Simulation summary

C15 Co$_2$Nb by PET-OMATPES (a learned potential that was trained on r²SCAN), at its own relaxed structure and not DFT's => ΔE$_f$ -0.06 eV atom⁻¹ [measured: formation enthalpy -13.7 kcal/mol (298 K)]
Ba3Er2P4S16 (space group Pbcn) by r²SCAN0 => ΔE$_f$ -1.46 eV atom⁻¹
double perovskite barium nickel tungstate by rVV10 => ΔE$_f$ -2.54 eV atom⁻¹
lanthanum calcium oxoborate (space group Cm) by optB86b-vdW => ΔE$_f$ -3.16 eV atom⁻¹